DFT results

TS for Hf-O bond rupture in HfF3-OHf(OH)3 (cluster model of HfO2) by aqueous OH⁻, 3 further explicit waters, etchant at 1 mol/L, hydrolysis; at this point: Hf-O breaks by B3LYP-D4/C-PCM => Hf-O distance (bond to the leaving group) 3.281 Å, magnitude of the imaginary frequency 85 cm-1